Computed values

Task: estimate the PW91 result for the (10-10) facet of BaNaP (P-62m, hexagonal) (6.8 Å thin film).
Answer: calculated E_g 0.64 eV

Q: What does DFT-r2SCAN give for WGeSi (C2/m, monoclinic)?
A: The DOS within ~0.2 eV of E_F is 0.112 states/eV per atom.